GGA-PBEsol run on Pt3ZnGa2 (#123) finished: Drude plasma energy (mean over directions) = 7.399 eV, Drude plasma energy (in the basal plane) = 8.366 eV, Drude plasma energy (along c) = 4.925 eV, resistivity times mean free path, ρλ (mean over directions) = 9.148 10⁻¹⁶ Ω m², resistivity times mean free path, ρλ (in the basal plane) = 7.186 10⁻¹⁶ Ω m², resistivity times mean free path, ρλ (along c) = 20.15 10⁻¹⁶ Ω m²
r²SCAN run on HgSnSe (#67), under an applied pressure of 3 GPa finished: density of states within about 0.2 eV of the Fermi level = 0.126 states/eV per atom
GGA-PBEsol run on LaYSiSe (#160) (remark: doubtful) finished: resistivity from phonons at 300 K (in the basal plane) = 46.27 μΩ cm, resistivity from phonons at 300 K (along c) = 70.69 μΩ cm, electron-phonon coupling constant λ = 0.168, electrons' mean free path at 300 K = 10.17 nm
HSE run on Cs3K3BrCl2I3 (#8) finished: calculated band gap = 4.82 eV
GGA-PBEsol run on Be2Hg2Se3S (Pm) finished: transverse speed of sound in a polycrystal = 2.031 km/s, elastic Debye temperature = 244.3 K
LDA run on Ga4PN3 (#186) (remark: doubtful: it includes the strain energy of another functional's geometry) finished: energy of mixing from GaN and GaP in the P63mc structure = 160.0 meV/atom
PET-OMAD-S (machine-learned potential) run on LaRu2In2C (#123) finished: volume = 17.9 Å³/atom
HSE run on SrGaInS4 (#125) finished: volume = 25.0 Å³/atom
PET-MAD-S 1.6 (machine-learned potential) run on SrAl3Si (#107) finished: lowest optical phonon at the zone centre (negative if imaginary) = 110.6 cm⁻¹
BEEF-vdW run on AgCl3 (#166) finished: energy of formation = -0.32 eV/atom
LDA run on PdGeS3 (C2/m) (remark: doubtful: it includes the strain energy of another functional's geometry) finished: energy of formation = -0.44 eV/atom
r²SCAN+rVV10 run on BaSrAl4S4Se4 (#21) (remark: doubtful: it includes the strain energy of another functional's geometry) finished: energy of formation = -1.62 eV/atom
LDA run on Ni2Ga2Al (#164) finished: energy of formation = -0.55 eV/atom
r²SCAN run on Y2PtZn (#123) finished: lowest optical phonon at the zone centre (negative if imaginary) = 85.84 cm⁻¹
HISS run on Pd3Cu (#221) finished: volume = 14.2 Å³/atom
mBEEF run on ordered Sn0.2Ge0.2Si0.6 (#160) finished: calculated band gap = 0.19 eV